Calculated properties

Formula  Symmetry  Case  Method  Remark  Surface energy [J/m²]
Hf2Al3  Fdd2  (100) surface, 7.1 Å film  PET-OMAD-S (machine-learned potential)  -  1.84
trigonal ordered Cd<sub>0.5</sub>Zn<sub>0.5</sub>Se(11-20) surface  P3m1  6.3 Å slab  PBEsol  doubtful: it includes the strain energy of another functional's geometry  0.33